Simulation summary

formula & space group & system & functional & remark & result \\
\hline
gas-phase reaction MoCp2 + SiF(OH)(OSiH3)2 → MoH(OSiF(OSiH3)2)Cp2 & - & second reactant: a molecular model of a silanol beside a fluoride; surface modeled: silica & PW6B95-D3(BJ)//ωB97X-D3(BJ) & not checked against measurements & ΔH‡(298 K) relative to separated reactants on the triplet surface 58.5 kJ mol⁻¹ \\
bare monoclinic-phase HfO$_2$ (001) substrate & - & F atom (bonded to W, and to Hf of the surface; F-W 1.96 Å, F-surface Hf 2.36 Å) of intact adsorbed WF6, θ = 0.95 nm⁻² & PBEsol ΔSCF on r²SCAN+rVV10 geometries & not checked against measurements; the surface is metastable, as it has a lower form; at best metastable, as a reacted form is lower; a bond of the surface opens & F 1s binding energy shift relative to F bonded to W in gas-phase WF$_6$ -1.70 eV \\
C & Fd-3m & Ag on C's site, neutral, 3 unpaired electrons & r²SCAN + T-matrix & not checked against measurements; leaves out scattering by the defect's spin or reorientation & lowest phonon scattering resonance frequency (sharp or broad) from phase-shift analysis 5.4 THz \\
MoP & P-6m2 & dissolved Fe, rich limits set by the pure elements or spontaneous vacancies, ignoring other compounds & optB86b-vdW on r²SCAN geometries & the same calculation in r2SCAN missed its lab check; this route is in doubt & equilibrium activation energy for diffusion by the P vacancy mechanism, relative to its most stable site (Mo-rich limit) 4.21 eV; activation energy for P-vacancy-mediated diffusion at equilibrium under P-rich conditions, referenced to the most stable site 8.32 eV \\
amorphous-phase ZrSiO$_4$ & - & reaction Si-O + NH3 → Si-NH2 + H-O of one molecule with one Si-O bond, for one 1.67 Å Si–O bond chosen for a low-energy transition state, attacked Si bonded to 4 O, leaving O bonded to 1 Si and 2 Zr at 98° and 105° to that bond & PBE0-D3(BJ) on r²SCAN+rVV10 geometries & not checked against measurements; a learned potential made the glass; other bonds change too; the search is unsure in glasses with a metal & energy of the pre-reaction complex relative to the gas-phase molecule and the bare glass -1.07 eV \\
amorphous In-Zn oxide (In:Zn = 2:1) & - & O atom (bonded to 2 In and 1 Zn; to 2 In and 2 Zn without the defect; 2.38 Å from the defect) at an O vacancy (charge 0; the missing O was bonded to 3 In and 1 Zn; nearest metals In at 1.6 Å, Zn at 1.8 Å, In at 2.0 Å, In at 2.9 Å and In at 3.7 Å) & HSE06 on r²SCAN geometries & such values missed their lab check; a learned potential made the glass; includes a lasting rearrangement of the glass & oxygen-17 quadrupolar coupling C_Q 4.49 MHz \\
supported cluster of 2 tantalum atoms on bare β-Si$_3$N$_4$(0001) & - & before reaction with the surface & DFT (PBEsol) & the same calculation in r2SCAN+rVV10 missed its lab check; an atom lies within the surface; the surface is metastable, as it has a lower form; the flat form isn't level & energy of the heaped or upright form relative to the flat-lying form 0.04 eV \\
titanium tantalum nitride (TiTaN$_2$) & I4$_1$/amd & Ta-site Rh ($\mathrm{Rh_{Ta}}$), alloy with ordered site occupancies & r2SCAN meta-GGA & not checked against measurements & Rh impurity formation energy, referenced to bulk Rh and bulk Ta 2.64 eV \\
CH$_3$OH(ads) → CH$_3$O(ads) + H(ads) on acetylacetonate-covered Rh(211) (1.7 ligands/nm²) & - & 1.78 nm² cell, acac: acetylacetonate & harmonic transition-state theory on r²SCAN+rVV10//rev-vdW-DF2 & the same calculation in rev-vdW-DF2 missed its lab check on clean surfaces' barriers; the barrier may be too high, as the path starts above the reactants' lowest state; the slab's lower magnetic state isn't used & log10 k$_{fwd}$ (s⁻¹) at 200 °C 6.5; log10 k$_{fwd}$ (s⁻¹) at 300 °C 7.7; log10 k$_{fwd}$ (s⁻¹) at 400 °C 8.6; log₁₀(k_−1/s⁻¹), reverse step, per site with θ = 1 for each reacting adsorbate, T = 300 °C 3.3 \\
Se diffusion along the coincidence interface of Rh(111) with Al-terminated α-Al2O3(0001) & - & matched at 3:1 surface cells, rotated by 30°, Al2O3 strained by -2.2% and -2.2% & RPBE & the same calculation in r2SCAN missed its lab check; an idealized interface; the cell's two interfaces act on each other across the thin layer & migration energy of the Se–vacancy pair on Rh sites along [$\bar{1}$01] 1.35 eV; migration energy of the Se–vacancy pair on Rh sites along [1$\bar{2}$1] 1.35 eV \\
α-cristobalite SiO2(101) with 4.9 NH2 per nm² & - & etch step (*O)3Si(OH) + H2O(g) + H2O(g) → (*O)2Si(OH)2 + *OH + H2O(g) (H2O breaking the Si-O back bond, with a second H2O as the proton's relay), 1.63 nm² cell & rev-vdW-DF2//r²SCAN+rVV10 & r2SCAN+rVV10 missed its lab check on barriers; a lower path may exist; the surface is metastable, as it has a lower form & activation energy from the adsorbed state 1.58 eV; E$_{TS}$ (relative to separated reactants) 0.49 eV; backward barrier from the surface-bound products 0.28 eV \\
amorphous In-Ga-Zn-O (In:Ga:Zn = 1:3:6) & - & Zn atom (bonded to 4 O; 3.79 Å from the defect) at an O vacancy (charge +2; the missing O was bonded to 1 In and 3 Zn; nearest metals Zn at 2.2 Å, Zn at 2.2 Å, Zn at 2.3 Å, In at 2.4 Å and Zn at 3.0 Å) & r2SCAN meta-GGA & such values missed their lab check; a learned potential made the glass; includes a lasting rearrangement of the glass & ⁶⁷Zn quadrupole coupling C_Q (eQV_zz/h) 25.2 MHz; electric-field-gradient (EFG) asymmetry η 0.58 \\